Simulation summary

When the aqueous half-reaction [TiF3(H2O)3]⁺ + e⁻ ⇌ [TiF3(H2O)3] is calculated with PBE0-D3(BJ)/SMD//B3LYP-D4 with 12 explicit outer waters (remark: the method's mean absolute error on like measurements is 0.19 V), the standard reduction potential vs SHE is 0.12 V.
We ran HSE06 hybrid DFT on the (Nb_Hf + Si_Hf) complex in baddeleyite-type hafnium oxide (net spin moment: 1 μB for charge -2, 2 μB for charge -3) (remark: may be a broken-symmetry spin state; the pair isn't bound at some charges; such values missed their lab check) and found that its relaxation energy (charge -2, from the geometry of charge -3) is 1.08 eV, its Huang Rhys factor (charge -2, from the geometry of charge -3) is 20, its effective phonon energy (charge -2, along the -2/-3 configuration coordinate) is 49 meV, its relaxation energy (charge -3, from the geometry of charge -2) is 0.99 eV, its Huang Rhys factor (charge -3, from the geometry of charge -2) is 19 and its effective phonon energy (charge -3, along the -2/-3 configuration coordinate) is 45 meV.
When the point defect Mn_Al in AlN (aluminum nitride) (charge +2, spin 1, about C3v symmetry, nucleus: Al with 4 N at 1.87 to 1.97 Å, 3.12 Å from the atom with the most spin, mean of 3 alike) is calculated with HSE06 hybrid DFT (remark: the isotropic part lacks core polarization), the isotropic ²⁷Al hyperfine coupling a is 5.60 MHz and the axial ²⁷Al hyperfine coupling b (A∥ = a + 2b) is 1.05 MHz.
We ran DFT (PBEsol) on Ta on the Ru site at the coincidence interface between RuAl(110) and Ti-terminated TiN(111) (Γ = 1/1.64 atoms/nm², 13:21 interface supercell, twisted by 11.3°, TiN lattice strained 1.7% and -1.2%) (remark: the same calculation in r2SCAN missed its lab check; an idealized interface, with no sites tried inside the TiN; the conductor would break within itself first) and found that its Rice-Wang change in the work of separation per solute atom (negative if embrittling) (solute on the RuAl fracture surface) is -1.07 eV.
When an ordered monolayer of the carboxylic acid C3H6O2 (R-COOH → RCOO* + ½ H2, R = ethyl) on clean Au(111) (5.49 molecules per square nanometre, with 2 in the computational cell) is calculated with optB88-vdW on rev-vdW-DF2 geometries (remark: not checked against measurements; without the herringbone reconstruction), the reaction energy per molecule (from the uncoated surface and the gas, negative if favourable) is -0.06 eV.
When the point defect Ge_P in GaP (gallium phosphide) (charge state 0, total spin 1/2, approximate point group C1) is calculated with HSE06 hybrid DFT (remark: sensitive to the k-mesh), the net spin on all the Ga atoms is 0.25 electrons, the net spin on all the Ge atoms is 0.26 electrons and the net spin on all the P atoms is 0.49 electrons.
We ran r2SCAN+rVV10 on the band of the Si-Br stretch of Br bonded to Si (mixed with the motion of the slab's own bonds; one mode per cell) at the reacting site before the step Br* + H* → HBr(g) (at the two atoms of one dimer (Si-Br and Si-H)) on (2×1)-reconstructed Si(001) with all other surface sites left bare (cell area 2.4 nm²) and found that its mean length of the stretching bonds is 2.244 Å, its Cartesian force constant between the bond's two atoms (along the bond) is 10.9 eV/Å² and its share of the named motion in the band is 68 %.
We ran r2SCAN+rVV10 on TiO2-terminated tetragonal SrTiO3 (001), originally clean, after adsorbing 2.5 HCl per square nanometre (1.21 nm² surface cell) and found that its mean Bader charge before the modification (surface Ti bonded to 1 Cl of the added atoms) is 2.29 e, its mean Bader charge after the modification (surface Ti bonded to 1 Cl of the added atoms) is 2.29 e, its mean length of the intact back bonds to O before the modification (surface Ti bonded to 1 Cl of the added atoms) is 1.929 Å and its mean length of the intact back bonds to O after the modification (surface Ti bonded to 1 Cl of the added atoms) is 2.013 Å.